{"compound": "BiCrO3 (bismuth chromite)", "space_group": "R3c, No. 161", "method": "DFT-PBEsol", "remark": "not the ground state", "magnetic moment [Bohr magnetons per atom]": 0.60, "experiment": "BiCrO3 (C2/c): saturation moment per atom 0.01 μB (in a saturating field, approximate weak net moment of antiferromagnet, below 120 K)"}
{"compound": "Co3Cu2Fe3", "space_group": "Cmmm, No. 65", "method": "hybrid DFT (HSE06)", "remark": "doubtful: the cell isn't fully relaxed", "magnetic moment [Bohr magnetons per atom]": 1.91}
{"compound": "Co4N (tetracobalt nitride)", "space_group": "Pm-3m, No. 221", "system": "+1% [001] uniaxial strain", "method": "SCAN", "magnetic moment [Bohr magnetons per atom]": 1.32}
{"compound": "AgAsMnTe4Zn", "space_group": "I-4, No. 82", "system": "at the lattice parameters of AgLiMnAsTe4", "method": "BEEF-vdW", "magnetic moment [Bohr magnetons per atom]": 0.62}
{"compound": "Al2C3Cr5", "space_group": "R-3m, No. 166", "method": "DFT-PBEsol", "magnetic moment [Bohr magnetons per atom]": 0.17}
{"compound": "Cu2NiO2", "space_group": "C2/c, No. 15", "system": "parallel magnetic moments", "method": "DFT (r2SCAN)", "magnetic moment [Bohr magnetons per atom]": 0.40}
{"compound": "ordered TiCo2Ga0.5Al0.5", "space_group": "P4/mmm, No. 123", "method": "DFT (r2SCAN)", "magnetic moment [Bohr magnetons per atom]": 0.25}
{"compound": "Fe4Pd3Ni", "space_group": "I4/mmm", "system": "+1.6% biaxial strain in the (001) plane, other dimensions held", "method": "DFT (r2SCAN)", "magnetic moment [Bohr magnetons per atom]": 1.75}